Computed values

1. unsupported (111) nanosheet comprising 6 cationic layers of orthorhombic Pca21-ZrO2, polarization along c, 1 OH⁻ added on the face P points toward and 1 H⁺ on the face it points away from, 2 Gd replacing Zr with 1 O vacancy per 46 Å² cell, dopants in the first cation layer of the face P points toward: PBEsol on r2SCAN+rVV10 geometries (remark: the same calculation in r2SCAN+rVV10 missed its lab check; includes a lasting rearrangement of the host; the doped film is only metastable with the dopants in the middle) E_seg relative to the slab center (negative favors segregation) -0.967 eV per Gd